Task: estimate the r²SCAN molecular dynamics result for the recoil ejection of N from the surface of initially bare cubic TaN(100), then modified (N replaced by O: 5.2 per nm²) (kick along the outward normal to the N atom, which has 4 N-Ta bonds to the surface and lies 2.38 Å below the highest atom, 0.77 nm² cell at 0 K, one trajectory after a recoil of 11.41 eV).
Answer: kinetic energy of N along the surface normal at t = 4.39 fs 9.99 eV, kinetic energy of N along the surface normal at t = 9.15 fs 7.67 eV, kinetic energy of N along the surface normal at t = 14.41 fs 5.26 eV, kinetic energy of N along the surface normal at t = 20.74 fs 2.86 eV, kinetic energy of N along the surface normal at t = 30.18 fs 1.61 eV and kinetic energy of N along the surface normal at t = 42.77 fs 1.11 eV